Simulation summary

At the r2SCAN+rVV10 level, a free-standing (01-12) film of 3 cation layers cut from α (corundum, R-3c) Al2O3 (indexed on a 4.8 × 4.8 × 13.0 Å cell, bare) (remark: not checked against measurements) shows a surface stress along the cell's 4.75 Å edge (positive if tensile) of -1.86 N/m, a surface stress perpendicular to the cell's 4.75 Å edge (positive if tensile) of 0.55 N/m and a magnitude of the shear surface stress along the cell's 4.75 Å edge of 0.61 N/m.